According to r2SCAN-D4/SMD//B3LYP-D4 with no outer waters, the aqueous conversion of [Sb(C4H4O6)(OH)4]⁻ (octahedral, singlet, ligand bound by 1 alcohol O and 1 carboxyl O, protonated at alcohol O and carboxyl O) to [Sb(C4H3O6)(OH)3]⁻ (octahedral, singlet, ligand bound by 1 alcohol O and 2 carboxyl O, protonated at alcohol O) (balanced by liquid water; ligand, in any protonation state: L-tartrate) (remark: not checked against measurements) has a standard Gibbs free energy change at 25 °C of -0.2 kJ/mol.
According to PBE0-D3(BJ)/SMD//B3LYP-D4 with no outer waters, the conversion of singlet octahedral [GaBr2(H2O)4]⁺ to singlet trigonal bipyramidal [GaBr2(H2O)3]⁺ in aqueous solution (atom balance closed with H2O(liq)) (remark: not checked against measurements) has a standard Gibbs free energy change at 25 °C of 2.1 kJ/mol.
According to ωB97M-V/SMD//B3LYP-D4 with no outer waters, the aqueous conversion of [Fe(C2H4NO2)3] (distorted octahedral, sextet, ligand bound by 3 amine N and 3 carboxyl O) to [Fe(C2H4NO2)2(C2H5NO2)(OH)] (octahedral, sextet, ligand bound by 2 amine N and 3 carboxyl O, protonated at amine N) (balanced by liquid water; ligand, in any protonation state: glycinate) (remark: not checked against measurements) has a standard Gibbs free energy change at 25 °C of 22.1 kJ/mol.
At the PBE0-D3(BJ)/SMD//B3LYP-D4 with no outer waters level, the aqueous conversion of [Sc(C3H3O4)(H2O)5]²⁺ (pentagonal bipyramidal, singlet, ligand bound by 2 carboxyl O, protonated at carboxyl O) to [Sc(C3H3O4)(H2O)4]²⁺ (octahedral, singlet, ligand bound by 2 carboxyl O, protonated at carboxyl O) (balanced by liquid water; ligand, in any protonation state: malonate) (remark: not checked against measurements) shows a standard Gibbs free energy change at 25 °C of 1.3 kJ/mol.
At the ωB97M-V/SMD//B3LYP-D4 with 12 explicit outer waters and a learned potential's vibrations level, the aqueous conversion of [Fe(NH3)6]²⁺ (octahedral, quintet) to [Fe(NH3)6]²⁺ (octahedral, singlet) (remark: not checked against measurements; unsure by about 10 kJ/mol) shows a standard Gibbs free energy change at 25 °C of 49.0 kJ/mol.
According to LC-ωPBE-D3(BJ)/SMD//B3LYP-D4 with no outer waters, the aqueous conversion of [WO2(C3H3O4)2(OH)]⁻ (distorted octahedral, singlet, ligand bound by 3 carboxyl O, protonated at carboxyl O ×2) to [WO2(C3H2O4)(C3H3O4)]⁻ (octahedral, singlet, ligand bound by 4 carboxyl O, protonated at carboxyl O) (balanced by liquid water; ligand, in any protonation state: malonate) (remark: not checked against measurements) has a standard Gibbs free energy change at 25 °C of -5.5 kJ/mol.
According to ωB97M-V/SMD//B3LYP-D4 with no outer waters, the aqueous conversion of [Ce(C6H6O7)(H2O)5]²⁺ (square antiprismatic, singlet, ligand bound by 1 alcohol O and 2 carboxyl O, protonated at carboxyl O ×2) to [Ce(C6H6O7)(H2O)6]²⁺ (tricapped trigonal prismatic, singlet, ligand bound by 1 alcohol O and 2 carboxyl O, protonated at carboxyl O ×2) (balanced by liquid water; ligand, in any protonation state: citrate) (remark: not checked against measurements) has a standard Gibbs free energy change at 25 °C of 16.1 kJ/mol.
According to ωB97M-V/SMD//B3LYP-D4 with no outer waters, the aqueous conversion of [Au(C10H13N2O8)(OH)]³⁻ (linear, singlet, ligand bound by 1 carboxyl O, protonated at amine N) to [Au(C10H12N2O8)]³⁻ (linear, singlet, ligand bound by 2 carboxyl O) (balanced by liquid water; ligand, in any protonation state: ethylenediaminetetraacetate) (remark: not checked against measurements) has a standard Gibbs free energy change at 25 °C of 1.7 kJ/mol.
At the PBE0-D3(BJ)/SMD//B3LYP-D4 with no outer waters level, the aqueous conversion of [Ce(C9H6NO)(H2O)6]²⁺ (square antiprismatic, doublet, ligand bound by 1 phenolic O and 1 ring N) to [Ce(C9H6NO)(H2O)7]²⁺ (dodecahedral, doublet, ligand bound by 1 phenolic O) (balanced by liquid water; ligand, in any protonation state: 8-hydroxyquinolinate) (remark: not checked against measurements) shows a standard Gibbs free energy change at 25 °C of 17.3 kJ/mol.
At the r2SCAN-D4/SMD//B3LYP-D4 with no outer waters level, the aqueous conversion of [Ga(CH2N5)(CH3N5)(OH)2(H2O)] (trigonal bipyramidal, singlet, ligand bound by 2 ring N, protonated at ring N) to [Ga(CH3N5)2(OH)3] (trigonal bipyramidal, singlet, ligand bound by 2 ring N, protonated at ring N ×2) (balanced by liquid water; ligand, in any protonation state: 5-aminotetrazolate) (remark: not checked against measurements) shows a standard Gibbs free energy change at 25 °C of 0.8 kJ/mol.
According to LC-ωPBE-D3(BJ)/SMD//B3LYP-D4 with no outer waters, the aqueous conversion of [Ce(C2HO4)(H2O)8]³⁺ (capped square antiprismatic, singlet, ligand bound by 1 carboxyl O, protonated at carboxyl O) to [Ce(C2HO4)(H2O)7]³⁺ (capped square antiprismatic, singlet, ligand bound by 2 carboxyl O, protonated at carboxyl O) (balanced by liquid water; ligand, in any protonation state: oxalate) (remark: not checked against measurements) has a standard Gibbs free energy change at 25 °C of -22.1 kJ/mol.
At the r2SCAN-D4/SMD//B3LYP-D4 with no outer waters level, the aqueous conversion of [RuO(SO4)(H2O)4] (octahedral, triplet, ligand bound by 1 sulfuryl O) to [Ru(SO4)(OH)2(H2O)3] (octahedral, singlet, ligand bound by 1 sulfuryl O) (balanced by liquid water; ligand, in any protonation state: sulfate) (remark: not checked against measurements) shows a standard Gibbs free energy change at 25 °C of 17.7 kJ/mol.
According to r2SCAN-D4/SMD//B3LYP-D4 with no outer waters, the aqueous conversion of [Ce(C2H4NO2)3(H2O)3] (tricapped trigonal prismatic, doublet, ligand bound by 3 amine N and 3 carboxyl O) to [Ce(C2H4NO2)3(H2O)2] (dodecahedral, doublet, ligand bound by 3 amine N and 3 carboxyl O) (balanced by liquid water; ligand, in any protonation state: glycinate) (remark: not checked against measurements; Ce's f orbital was held fixed, which can move it by several kJ/mol) has a standard Gibbs free energy change at 25 °C of -0.9 kJ/mol.
At the LC-ωPBE-D3(BJ)/SMD//B3LYP-D4 with no outer waters level, the aqueous conversion of [TaO(C6H8N3O2)(OH)2] (distorted octahedral, singlet, ligand bound by 1 amine N, 1 carboxyl O and 1 ring N, protonated at ring N) to [TaO(C6H8N3O2)(OH)2(H2O)] (octahedral, singlet, ligand bound by 1 amine N and 1 carboxyl O, protonated at ring N) (balanced by liquid water; ligand, in any protonation state: L-histidinate) (remark: not checked against measurements) shows a standard Gibbs free energy change at 25 °C of 23.5 kJ/mol.
According to LC-ωPBE-D3(BJ)/SMD//B3LYP-D4 with no outer waters, the aqueous conversion of [Ba(NH3)(H2O)8]²⁺ (capped square antiprismatic, singlet) to [Ba(NH3)(H2O)7]²⁺ (dodecahedral, singlet) (atom balance closed with H2O(liq)) (remark: not checked against measurements) has a standard Gibbs free energy change at 25 °C of -9.9 kJ/mol.
At the LC-ωPBE-D3(BJ)/SMD//B3LYP-D4 with no outer waters level, the aqueous conversion of [Ca(C4H4O6)(OH)(H2O)4]⁻ (distorted octahedral, singlet, ligand bound by 1 carboxyl O, protonated at alcohol O ×2) to [Ca(C4H3O6)(H2O)4]⁻ (capped trigonal prismatic, singlet, ligand bound by 1 alcohol O, 1 alcohol OH and 1 carboxyl O, protonated at coordinated alcohol O) (balanced by liquid water; ligand, in any protonation state: L-tartrate) (remark: not checked against measurements) shows a standard Gibbs free energy change at 25 °C of -3.8 kJ/mol.